Simulation summary

DFT (PBEsol) gives Ga₄ZnCdO₈ in F4̄3m, #216 (external pressure of 20 GPa) a volume per atom of 10 Å3/atom.

DFT (PBEsol) gives MgKAs in P6₃mc, #186 a volume per atom of 32 Å3/atom.

PET-OMat-S (machine-learned potential) predicts that Pt2Mo-type Ni₂Mo has a volume per atom of 12 Å3/atom.

DFT (PBEsol) predicts that CdPbS₂ in P3m1, #156 has a volume per atom of 29 Å3/atom.